1. Pt2Si (I4/mmm), +3.38% shear strain between [100] and [001]: LDA density of electronic states g(E) within roughly 0.2 eV on either side of the Fermi level 0.240 states/eV per atom, mean magnitude of the group velocity on the Fermi surface 10.85 10⁵ m/s, directionally averaged bare plasma frequency 7.334 eV, ρ0λ averaged over transport directions 10.83 10⁻¹⁶ Ω m², strain energy 3.168 meV atom⁻¹, tangential stress 1.960 GPa